DFT results

Crystal  Case  Functional  Remark  Total ionisation cross section σ$_{ion}$ for 70 eV electrons [Å²]  Total ionisation cross section σ$_{ion}$ for 100 eV electrons [Å²]  Total ionisation cross section σ$_{ion}$ for 200 eV electrons [Å²]  Total ionisation cross section σ$_{ion}$ for 500 eV electrons [Å²]  Total ionisation cross section σ$_{ion}$ for 1000 eV electrons [Å²]
gaseous ZrCp2Cl2  name: dichlorobis(cyclopentadienyl)zirconium  binary-encounter-Bethe (BEB) theory on Hartree-Fock orbitals with an ωB97M-V threshold  not checked against measurements; Hartree-Fock's electronic state may differ from DFT's  30.7  29.8  23.5  13.7  8.32
gaseous Si(OtBu)2  name: bis(tert-butoxo)silicon  binary-encounter-Bethe (BEB) theory on Hartree-Fock orbitals with an ωB97M-V threshold  not checked against measurements  26.1  25.7  20.6  12.2  7.42
gaseous HfCp(OMe)3  name: (cyclopentadienyl)trimethoxohafnium  binary-encounter-Bethe (BEB) theory on Hartree-Fock orbitals with an ωB97M-V threshold  not checked against measurements; Hartree-Fock's electronic state may differ from DFT's  26.8  26.6  21.7  13.0  7.97
gaseous Ga(tBu)3  name: tris(tert-butyl)gallium  binary-encounter-Bethe (BEB) theory on Hartree-Fock orbitals with an ωB97M-V threshold  not checked against measurements  35.4  34.5  27.4  16.2  9.85
gaseous MoBr2(CO)4  name: dibromotetracarbonylmolybdenum  binary-encounter-Bethe (BEB) theory on Hartree-Fock orbitals with an ωB97M-V threshold  not checked against measurements; Hartree-Fock's electronic state may differ from DFT's  21.6  21.4  17.4  10.5  6.44
gaseous WHF  name: fluorohydridotungsten  binary-encounter-Bethe (BEB) theory on Hartree-Fock orbitals with an ωB97M-V threshold  not checked against measurements; Hartree-Fock's electronic state may differ from DFT's  6.66  6.54  5.35  3.25  2.00
gaseous SiF(OH)2  name: fluorodihydroxosilicon  binary-encounter-Bethe (BEB) theory on Hartree-Fock orbitals with an ωB97M-V threshold  not checked against measurements  6.54  6.76  5.87  3.71  2.32
gaseous (SiMeCl2)2  name: 1,1,2,2-tetrachloro-1,2-dimethyldisilane  binary-encounter-Bethe (BEB) theory on Hartree-Fock orbitals with an ωB97M-V threshold  not checked against measurements  22.8  22.0  17.0  9.75  5.85
gaseous Zr(iPr)Cl3  name: trichloro(isopropyl)zirconium  binary-encounter-Bethe (BEB) theory on Hartree-Fock orbitals with an ωB97M-V threshold  not checked against measurements; Hartree-Fock's electronic state may differ from DFT's  20.5  19.9  15.7  9.12  5.50
gaseous RuH(CO)3  name: tricarbonylhydridoruthenium  binary-encounter-Bethe (BEB) theory on Hartree-Fock orbitals with an ωB97M-V threshold  not checked against measurements; Hartree-Fock's electronic state may differ from DFT's  12.7  13.0  11.0  6.87  4.27
gaseous Mo(O)MeCl  name: chloro(methyl)oxomolybdenum  binary-encounter-Bethe (BEB) theory on Hartree-Fock orbitals with an ωB97M-V threshold  not checked against measurements; Hartree-Fock's electronic state may differ from DFT's  11.3  11.1  9.03  5.39  3.29
gaseous GaOI  name: iodooxogallium  binary-encounter-Bethe (BEB) theory on Hartree-Fock orbitals with an ωB97M-V threshold  not checked against measurements  9.14  8.83  7.07  4.31  2.69
gaseous SiCl2Br  name: bromodichlorosilyl radical  binary-encounter-Bethe (BEB) theory on Hartree-Fock orbitals with an ωB97M-V threshold  not checked against measurements  12.6  11.9  9.06  5.12  3.05
gaseous In(acac)  name: (acetylacetonato)indium  binary-encounter-Bethe (BEB) theory on Hartree-Fock orbitals with an ωB97M-V threshold  not checked against measurements  17.5  17.4  14.4  8.79  5.43
gaseous HfFCl2  name: dichlorofluorohafnium  binary-encounter-Bethe (BEB) theory on Hartree-Fock orbitals with an ωB97M-V threshold  not checked against measurements; Hartree-Fock's electronic state may differ from DFT's  10.7  10.4  8.40  5.00  3.05
gaseous GaH2(NHtBu)  name: (tert-butylamido)dihydridogallium  binary-encounter-Bethe (BEB) theory on Hartree-Fock orbitals with an ωB97M-V threshold  not checked against measurements  16.4  16.1  12.9  7.77  4.80